formula & case & theory & remark & result \\
\hline
Si (Fd-3m) with Al on 0.463% of the Si sites (2.3×10²⁰ cm⁻³) & periodic array of neutral dopants, at the undoped r2SCAN lattice, no spin-orbit coupling & r²SCAN & not checked against measurements & impurity scattering potential for holes (rms matrix element times cell volume) at q = 0.39 Å⁻¹ and 0.12 eV from the valence band edge 110 eV Å³ \\
2H-WS2 (P63/mmc) substitutionally doped with tantalum to 7.7×10²⁰ cm⁻³ (4.17% of the tungsten sites) & layered bulk, neutral dopants in a periodic supercell, undoped r2SCAN+rVV10 lattice parameters, without SOC & HSE06 on r2SCAN+rVV10 geometries & not checked against measurements & impurity scattering potential for holes (rms matrix element times cell volume) at q = 0.66 Å⁻¹ and 0.67 eV from the valence band edge 96 eV Å³ \\
Ge (Fd-3m) with Ga on 1.85% of the Ge sites (8.1×10²⁰ cm⁻³) & periodic array of neutral dopants, at the undoped r2SCAN lattice, no spin-orbit coupling, conduction band edge taken at L & LAK on r2SCAN geometries & not checked against measurements & impurity scattering potential for holes (rms matrix element times cell volume) at q = 0.64 Å⁻¹ and 0.47 eV from the valence band edge 21 eV Å³ \\
SiGe (F-43m) with B on 3.12% of the Si sites (7.3×10²⁰ cm⁻³) & ordered alloy, periodic array of neutral dopants, at the undoped r2SCAN lattice, no spin-orbit coupling & TASK on r2SCAN geometries & not checked against measurements & impurity scattering potential for holes (rms matrix element times cell volume) at q = 0.57 Å⁻¹ and 0.34 eV from the valence band edge 32 eV Å³ \\
SiC (polytype 4H, P63mc) with 3.8×10²⁰ cm⁻³ of B impurities at 0.781% occupancy of the Si sublattice & neutral impurity under periodic boundary conditions, hexagonal-layer site surrounded by 4 C, site-symmetry group 3m, cell held at the undoped r2SCAN lattice, without spin-orbit coupling & r²SCAN & not checked against measurements; another form is close in energy, and other methods may prefer it & impurity scattering potential for holes (rms matrix element times cell volume) at q = 0.31 Å⁻¹ and 0.06 eV from the valence band edge 96 eV Å³ \\
magnesium-doped InP (F-43m) with a dopant concentration of 7.3×10²⁰ atoms/cm³ (3.7% of the indium replaced) & periodic doping, neutral charge state, lattice vectors held at pristine r2SCAN+rVV10 values, SOC off & r²SCAN & not checked against measurements & impurity scattering potential for holes (rms matrix element times cell volume) at q = 0.62 Å⁻¹ and 0.28 eV from the valence band edge 7 eV Å³ \\
2H-MoS2 (P63/mmc) substitutionally doped with arsenic to 3.7×10²⁰ cm⁻³ (1% of the sulfur sites) & layered bulk, neutral dopants in a periodic supercell, undoped r2SCAN+rVV10 lattice parameters, without SOC & r2SCAN on r2SCAN+rVV10 geometries & not checked against measurements & impurity scattering potential for holes (rms matrix element times cell volume) at q = 0.46 Å⁻¹ and 0.31 eV from the valence band edge 89 eV Å³ \\
2H-WS2 (P63/mmc) substitutionally doped with vanadium to 7.7×10²⁰ cm⁻³ (4.17% of the tungsten sites) & layered bulk, neutral dopants in a periodic supercell, undoped r2SCAN+rVV10 lattice parameters, without SOC & LAK on r2SCAN+rVV10 geometries & not checked against measurements & impurity scattering potential for holes (rms matrix element times cell volume) at q = 0.66 Å⁻¹ and 0.67 eV from the valence band edge 83 eV Å³ \\